DFT results

| Crystal | System | Theory | Remark | Result |
|---|---|---|---|---|
| F on O's site in amorphous InGaZnO4 (cooled at 3 K/ps) | at an O site originally bonded to Ga at 1.85 Å, Zn at 1.96 Å, In at 2.16 Å, In at 2.38 Å | HSE06 (relaxed in HSE06) | a learned potential made the glass; not checked against measurements; one site in one model | reaction energy of filling the O vacancy (negative if favourable) (from ½F2, charge 0 when empty and +1 when filled, Fermi level at the conduction band minimum) -3.63 eV; reaction energy of filling the O vacancy (negative if favourable) (from ½F2, charge +2 when empty and +1 when filled, Fermi level at the conduction band minimum) -5.33 eV |
| N_O defect in a-In-Ga-O (In/Ga = 3/1) | on O site, pre-defect bond distances 1.85 Å to Ga and 2.17/2.31/2.32 Å to In | HISS | a learned potential made the glass; not checked against measurements, and a related check on crystals missed; one site in one model | reaction energy of filling the O vacancy (negative if favourable) (from ½N2, charge 0 when empty and -1 when filled, Fermi level at the conduction band minimum) -0.47 eV; reaction energy of filling the O vacancy (negative if favourable) (from ½N2, charge +2 when empty and -1 when filled, Fermi level at the conduction band minimum) -1.17 eV |